DFT results

P at the Σ9 (221)[11̄0] symmetric tilt boundary in face-centred cubic Cu, substitutional at Cu site, 2.61 solute atoms/nm²
functional: r2SCAN + Landauer transport
remark: this method missed its lab check on pure metals' clean boundaries; may not be converged
ΔRA relative to the clean boundary: 0.158 fΩ m²
Sharvin-corrected specific resistance: 0.408 fΩ m²
mean electron reflectivity: 31.7 %
Landauer conductance divided by cross-sectional area: 0.7775 ×10¹⁵ S/m²